First-principles data

At the r2SCAN+rVV10//rev-vdW-DF2 level, the HCOOH* → CHOH* + O* step on an Rh(111) slab with 2.5 Me-amd per nm² already adsorbed (1.57 nm² cell, Me-amd: N,N'-dimethylacetamidinate) (remark: the same calculation in rev-vdW-DF2 missed its lab check on clean surfaces' barriers; the barrier may be too high, as the path starts above the reactants' lowest state; any barrier to entering the layer is left out; the slab's lower magnetic state isn't used) shows an E_TS − E(gas-phase reactant) of -0.02 eV.
According to RPBE//rev-vdW-DF2, the elementary step (CH₃)₂NNH₂* → N(CH₃)₂* + NH₂* over Ru(0001) in the presence of 9.8 preadsorbed CO species per nm² (periodic surface cell of 1.02 square nanometres) (remark: the layer rearranges into a higher form than its reference, and a lower one may exist; any barrier to entering the layer is left out) has an E_TS − E(gas-phase reactant) of 2.01 eV.
According to RPBE//rev-vdW-DF2, the reaction HI* → H* + I* on Mo(110) precovered with 1.1 PhMe per nm² (periodic surface cell of 1.75 square nanometres) (remark: any barrier to entering the layer is left out) has an E_TS − E(gas-phase reactant) of -0.16 eV.
According to optB88-vdW//rev-vdW-DF2, the reaction N2H4* → NH2NH* + H* on Ir(211) precovered with 12.8 F per nm² (1.09 nm² cell) (remark: the same calculation in rev-vdW-DF2 missed its lab check on clean surfaces' barriers; any barrier to entering the layer is left out) has an E_TS − E(gas-phase reactant) of -1.78 eV.